Q: What does DFT-LDA give for Sc₈CdAg₃ (No. 12) (remark: doubtful: it includes the strain energy of another functional's geometry)?
A: The formation enthalpy is -0.13 eV/atom.